DFT results

Compound, Space group, Theory, Remark, Result
tetragonal Mg2HgZnTe4, "P-4m2, No. 115", BEEF-vdW, -, hole effective mass (harmonic mean over directions) 0.244 mₑ; Voigt–Reuss–Hill shear modulus 13.90 GPa; polycrystalline Young's modulus (Hill) 36.69 GPa; elastic stiffness coefficient c11 56.70 GPa; elastic stiffness coefficient c12 17.04 GPa
triclinic MgCdZnS3, "P1, No. 1", TASK, -, hole effective mass (harmonic mean over directions) 0.583 mₑ
rhombohedral Sr2LaRuO6, "R-3, No. 148", r2SCAN meta-GGA, not the ground state, hole effective mass (harmonic mean over directions) 3.737 mₑ; largest normal-mode wavenumber at the simulation cell's Brillouin-zone center 725.3 cm^-1; maximum site-projected spin moment 1.835 μ_B
monoclinic InAlTe3, "P2_1/m, No. 11", r2SCAN meta-GGA, doubtful, hole effective mass (harmonic mean over directions) 0.605 mₑ
Sn3S2Se4, Cm, TASK, -, hole effective mass (harmonic mean over directions) 0.512 mₑ
tetragonal Ti2Si3C5, "I-4m2, No. 119", BEEF-vdW, doubtful, hole effective mass (harmonic mean over directions) 0.705 mₑ
Ba2PbSnO6, C2/m, DFT (PBEsol), doubtful, hole effective mass (harmonic mean over directions) 1.609 mₑ
monoclinic In2GaAlP3Bi, "Cm, No. 8", r2SCAN meta-GGA, doubtful: the gap is so narrow that the bands may be inverted, hole effective mass (harmonic mean over directions) 0.094 mₑ
tetragonal Mg3Zn2Se5, "I-4m2, No. 119", DFT-LDA, -, hole effective mass (harmonic mean over directions) 0.364 mₑ
triclinic TlHHfF6, "P1, No. 1", DFT (PBEsol), doubtful, hole effective mass (harmonic mean over directions) 3.724 mₑ
trigonal MgHgZn2Te4, "P3m1, No. 156", DFT (PBEsol), -, hole effective mass (harmonic mean over directions) 0.154 mₑ; Voigt–Reuss–Hill shear modulus 16.29 GPa; polycrystalline Young's modulus (Hill) 43.42 GPa; elastic stiffness coefficient c11 65.81 GPa; elastic stiffness coefficient c12 32.45 GPa
monoclinic CsRbBi2S4, "C2, No. 5", DFT (PBEsol), doubtful, hole effective mass (harmonic mean over directions) 3.019 mₑ
trigonal CsBaGaCl6, "P312, No. 149", r2SCAN meta-GGA, doubtful, hole effective mass (harmonic mean over directions) 7.614 mₑ
rhombohedral TlSbF6, "R-3, No. 148", DFT (PBEsol), -, hole effective mass (harmonic mean over directions) 3.072 mₑ; Voigt–Reuss–Hill shear modulus 6.80 GPa; polycrystalline Young's modulus (Hill) 17.60 GPa; elastic stiffness coefficient c11 25.14 GPa; elastic stiffness coefficient c12 9.50 GPa; elastic stiffness coefficient c13 7.78 GPa
LaSbO4, Cmmm, DFT-LDA, -, hole effective mass (harmonic mean over directions) 1.028 mₑ; Voigt–Reuss–Hill shear modulus 56.32 GPa; polycrystalline Young's modulus (Hill) 151.2 GPa; ν_VRH 0.342; longitudinal sound speed in the polycrystalline material 6.127 km/s
orthorhombic Sc2InYN4, "Cmmm, No. 65", DFT (PBEsol), doubtful: two programs disagree under PBEsol, hole effective mass (harmonic mean over directions) 0.414 mₑ
NaPtO6I, P312, r2SCAN meta-GGA, -, hole effective mass (harmonic mean over directions) 3.323 mₑ
CaICl, C2/m, rVV10, doubtful, hole effective mass (harmonic mean over directions) 1.017 mₑ
hexagonal KBeSb, "P6_3/mmc, No. 194", TASK, -, hole effective mass (harmonic mean over directions) 0.281 mₑ
tetragonal Ga4AsP2Sb, "I-4, No. 82", r2SCAN meta-GGA, -, hole effective mass (harmonic mean over directions) 0.207 mₑ; formation energy referenced to the I-42m phases of Ga4P3Sb and Ga4As3Sb -2.841 meV per atom
orthorhombic Zn3TaVO8, "Cmc2_1, No. 36", LDA+U, -, hole effective mass (harmonic mean over directions) 1.721 mₑ
trigonal BaZnBiH, "P3m1, No. 156", DFT-LDA, -, hole effective mass (harmonic mean over directions) 0.094 mₑ
orthorhombic Rb2PdF3Br, "Amm2, No. 38", OFR2, doubtful, hole effective mass (harmonic mean over directions) 2.528 mₑ
monoclinic K2CdCl4, "C2/m, No. 12", r2SCAN meta-GGA, doubtful, hole effective mass (harmonic mean over directions) 1.414 mₑ